DFT results

compound & space group & theory & remark & result \\
\hline
K2Na3Au5H15 & Fmmm & an independent-particle absorption spectrum (r²SCAN, shifted to HSE06's gap) & by direct transitions alone, 0.08 eV above the indirect gap & photon energy at which the absorption coefficient reaches 1 μm⁻¹ 1.52 eV \\
intermetallic Na$_2$InSn & #123 & r²SCAN+rVV10, from the optical spectrum & - & intraband plasma frequency 7.17 eV \\
potassium palladium hydride (K$_2$PdH$_3$) & #71 & r²SCAN+rVV10 & - & ΔE$_f$ -0.3 eV/atom \\
intermetallic Sc$_2$MgGa$_2$ & #127 & r²SCAN & - & mass density 4.24 g/cm³; energy relative to competing phases -13 meV per atom; atomization energy per atom 3.66 eV/atom; DOS at the Fermi level 0.63 per eV per atom \\
Ca₂GaAlSi₂ & #44 & PBEsol & - & electron-phonon-coupling-weighted log-average phonon energy 6.2 meV; clean-limit London penetration depth 72 nm; ξ$_0$ (clean limit) 48 nm; superconducting gap variation over the Fermi surface 65 %; λ × mean-squared phonon energy 225 meV² \\
sodium aluminum germanide (NaAl$_5$Ge) & #139 & r²SCAN+rVV10 & - & ΔE$_f$ -0.1 eV/atom \\
magnesium silver germanide (Mg$_2$AgGe) & #225 & r²SCAN, for the best-conducting or the mean polarisation & - & threshold energy for interband transitions to give ε″ = 1 (most conductive or averaged polarisation) 0.57 eV; first plasmon energy E$_p$ (best-conducting or mean polarisation) 12.60 eV \\
silver lead magnesium fluoride (AgPbMgF$_5$) & #2 & r²SCAN & - & magnetic moment per atom 0.0 μB per atom \\